First-principles data

[HISS] CdSr2Sb2 (1 0 0) surface [Cmc2_1, orthorhombic], 7.1 Å film: electron affinity (EA) = 3.30 eV
[HSE06+D3] LaHBr2 [P63/mmc], sheet, 3 layers: computed VBM–CBM gap = 5.07 eV
[r²SCAN-L] Sc6P2As3Sb [C2/m] (remark: doubtful: it includes the strain energy of another functional's geometry): ΔH_f = -1.44 eV atom⁻¹
[SevenNet-0 (machine-learned potential)] Co4SrGe6 [I-42m, tetragonal]: modulus of rigidity (Hill average) = 29.46 GPa, Young's modulus E in the Hill approximation = 81.00 GPa, elastic constant C11 = 154.8 GPa, elastic constant C12 = 77.42 GPa, elastic constant C13 = 84.02 GPa, elastic constant C33 = 173.7 GPa
[DFT-HSE06] Al4Ga3P6As [Cm, monoclinic], lead substituting for gallium (site 1 of 3), 1 in 9 (remark: doubtful: it includes the strain energy of another functional's geometry): energy of substitution = 2.61 eV
[PET-MAD-S 1.6 (machine-learned potential)] Al2TaC2 [P6_3/mmc, hexagonal], neutral boron in an interstitial position, 40-atom cell, from the pure elements: formation enthalpy = 1.24 eV
[DFT-HSE06] Sn2La6NO [Fm-3m, cubic], bismuth substituting for tin, 1 in 8: energy of substitution = 0.08 eV
[r²SCAN+D3(BJ)-ATM] Y4N2STe2 [C2/m], neutral H interstitial, 27-atom cell, from the pure elements (remark: doubtful: it includes the strain energy of another functional's geometry): formation enthalpy = 0.30 eV
[DFT-PBEsol] Al6P2As3Sb [Pm, monoclinic], silicon substituting for phosphorus (site 2 of 2), 1 in 8: energy of substitution = 2.20 eV
[rVV10] SbBrCl3 [P1, triclinic], neutral vacancy on the chlorine sublattice (site 4 of 6), 30-atom cell, from the pure elements: formation enthalpy = 1.11 eV
[MS1] MoCo2Al [P4/mmm], (110) surface, 5.7 Å film (remark: doubtful: it includes the strain energy of another functional's geometry): surface energy γ = 2.99 J/m^2
[DFT-HSE06] Nb2MnPd [P4/mmm], (110) surface, 4.1 Å film: vacuum work function = 4.33 eV
[rVV10] Pt2TaS2Se4 [Cm, monoclinic], freestanding sheet, 2 layers: computed VBM–CBM gap = 0.00 eV
[PET-OMat-S (machine-learned potential)] In3Co2 [P-3m1, trigonal]: B_0 = 97 GPa
[DFT (LDA)] BeCN2 (1 1 0) surface [I-42d, tetragonal], 5.4 Å film (remark: doubtful: it includes the strain energy of another functional's geometry): surface energy γ = 0.59 J/m^2
[DFT-HSE06] YGaF6 [Fm-3m], (001) surface, 8.1 Å film: electron affinity (EA) = 3.10 eV